Compound	Space group	Method	Result
Ni2Pd2Zn3 intermetallic	R-3m	DFT (r2SCAN)	absorptive part of the interband relative permittivity at 0.5 eV 57; absorptive part of the interband relative permittivity at 0.75 eV 41; absorptive part of the interband relative permittivity at 1 eV 35; absorptive part of the interband relative permittivity at 1.25 eV 25; absorptive part of the interband relative permittivity at 1.5 eV 22; absorptive part of the interband relative permittivity at 2 eV 15
Ba2Ag3Zn2	C2/m	DFT (r2SCAN)	absorptive part of the interband relative permittivity at 0.5 eV 63; absorptive part of the interband relative permittivity at 0.75 eV 42; absorptive part of the interband relative permittivity at 1 eV 33; absorptive part of the interband relative permittivity at 1.25 eV 27; absorptive part of the interband relative permittivity at 1.5 eV 19; absorptive part of the interband relative permittivity at 2 eV 13
MgPd8Zn2 intermetallic	C2/m	DFT (r2SCAN)	absorptive part of the interband relative permittivity at 3 eV 11; absorptive part of the interband relative permittivity at 5 eV 5.5
LaZn2Al intermetallic	Amm2	DFT (r2SCAN)	absorptive part of the interband relative permittivity at 3 eV 13; absorptive part of the interband relative permittivity at 5 eV 6.8
Tm3Ni6Ga2 intermetallic	Im-3m	DFT (r2SCAN)	absorptive part of the interband relative permittivity at 3 eV 10; absorptive part of the interband relative permittivity at 5 eV 5.8
CaLaSeS	R3m	r2SCAN+rVV10	absorptive part of the interband relative permittivity at 0.5 eV 5.3; absorptive part of the interband relative permittivity at 0.75 eV 2.3; absorptive part of the interband relative permittivity at 1 eV 7.6; absorptive part of the interband relative permittivity at 1.25 eV 2.3; absorptive part of the interband relative permittivity at 1.5 eV 1.3; absorptive part of the interband relative permittivity at 2 eV 2.3
MnNi5 intermetallic	P-62m	DFT (r2SCAN)	absorptive part of the interband relative permittivity at 3 eV 15; absorptive part of the interband relative permittivity at 5 eV 7.7
La3Ga4Si4 (lanthanum gallium silicide)	C2/m	DFT (r2SCAN)	absorptive part of the interband relative permittivity at 3 eV 17; absorptive part of the interband relative permittivity at 5 eV 8.1
Ba2Au2Zn15 intermetallic	R-3m	DFT (r2SCAN)	absorptive part of the interband relative permittivity at 0.5 eV 116; absorptive part of the interband relative permittivity at 0.75 eV 73; absorptive part of the interband relative permittivity at 1 eV 56; absorptive part of the interband relative permittivity at 1.25 eV 45; absorptive part of the interband relative permittivity at 1.5 eV 36; absorptive part of the interband relative permittivity at 2 eV 26
AgZn2In2 intermetallic	P4/mbm	DFT (r2SCAN)	absorptive part of the interband relative permittivity at 3 eV 5.8; absorptive part of the interband relative permittivity at 5 eV 1.6
La2Cu3Zn2	C2/m	DFT (r2SCAN)	absorptive part of the interband relative permittivity at 3 eV 7.7; absorptive part of the interband relative permittivity at 5 eV 6.4
Sc6Rh5Al intermetallic	Immm	DFT (r2SCAN)	absorptive part of the interband relative permittivity at 0.5 eV 177; absorptive part of the interband relative permittivity at 0.75 eV 75; absorptive part of the interband relative permittivity at 1 eV 36; absorptive part of the interband relative permittivity at 1.25 eV 21; absorptive part of the interband relative permittivity at 1.5 eV 14; absorptive part of the interband relative permittivity at 2 eV 8.4
ThZn3Ga	I4mm	DFT (r2SCAN)	absorptive part of the interband relative permittivity at 3 eV 16; absorptive part of the interband relative permittivity at 5 eV 12
ZnSnSb2	P-4m2	r2SCAN+rVV10	absorptive part of the interband relative permittivity at 3 eV 19; absorptive part of the interband relative permittivity at 5 eV 9.9
Ba2Zn3In4Al	P-4m2	DFT (r2SCAN)	absorptive part of the interband relative permittivity at 0.5 eV 56; absorptive part of the interband relative permittivity at 0.75 eV 23; absorptive part of the interband relative permittivity at 1 eV 15; absorptive part of the interband relative permittivity at 1.25 eV 15; absorptive part of the interband relative permittivity at 1.5 eV 20; absorptive part of the interband relative permittivity at 2 eV 20
ordered Ba0.5Ca0.5Mg	P4/mmm	DFT (r2SCAN)	absorptive part of the interband relative permittivity at 3 eV 5.5; absorptive part of the interband relative permittivity at 5 eV 2.2
Y2ScMg intermetallic	P4/mmm	DFT (r2SCAN)	absorptive part of the interband relative permittivity at 0.5 eV 82; absorptive part of the interband relative permittivity at 0.75 eV 42; absorptive part of the interband relative permittivity at 1 eV 31; absorptive part of the interband relative permittivity at 1.25 eV 21; absorptive part of the interband relative permittivity at 1.5 eV 15; absorptive part of the interband relative permittivity at 2 eV 14
Ti6Ta2Mo intermetallic	P-3	DFT (r2SCAN)	absorptive part of the interband relative permittivity at 0.5 eV 73; absorptive part of the interband relative permittivity at 0.75 eV 59; absorptive part of the interband relative permittivity at 1 eV 57; absorptive part of the interband relative permittivity at 1.25 eV 49; absorptive part of the interband relative permittivity at 1.5 eV 43; absorptive part of the interband relative permittivity at 2 eV 28
Mg2NiIn8 intermetallic	P4/mmm	DFT (r2SCAN)	absorptive part of the interband relative permittivity at 0.5 eV 171; absorptive part of the interband relative permittivity at 0.75 eV 101; absorptive part of the interband relative permittivity at 1 eV 56; absorptive part of the interband relative permittivity at 1.25 eV 45; absorptive part of the interband relative permittivity at 1.5 eV 40; absorptive part of the interband relative permittivity at 2 eV 22
V6CrFe2 intermetallic	P-3m1	DFT (r2SCAN)	absorptive part of the interband relative permittivity at 3 eV 24; absorptive part of the interband relative permittivity at 5 eV 9.2
Zr6NbAu5	Cmmm	DFT (r2SCAN)	absorptive part of the interband relative permittivity at 3 eV 11; absorptive part of the interband relative permittivity at 5 eV 9.4
MgTaSn	P4/nmm	DFT (r2SCAN)	absorptive part of the interband relative permittivity at 0.5 eV 20; absorptive part of the interband relative permittivity at 0.75 eV 17; absorptive part of the interband relative permittivity at 1 eV 14; absorptive part of the interband relative permittivity at 1.25 eV 9.7; absorptive part of the interband relative permittivity at 1.5 eV 9.9; absorptive part of the interband relative permittivity at 2 eV 19
La2MgZr intermetallic	P4/mmm	DFT (r2SCAN)	absorptive part of the interband relative permittivity at 0.5 eV 84; absorptive part of the interband relative permittivity at 0.75 eV 60; absorptive part of the interband relative permittivity at 1 eV 49; absorptive part of the interband relative permittivity at 1.25 eV 39; absorptive part of the interband relative permittivity at 1.5 eV 34; absorptive part of the interband relative permittivity at 2 eV 20
TaW4Mo3 intermetallic	Pmmm	DFT (r2SCAN)	absorptive part of the interband relative permittivity at 0.5 eV 36; absorptive part of the interband relative permittivity at 0.75 eV 29; absorptive part of the interband relative permittivity at 1 eV 29; absorptive part of the interband relative permittivity at 1.25 eV 31; absorptive part of the interband relative permittivity at 1.5 eV 31; absorptive part of the interband relative permittivity at 2 eV 26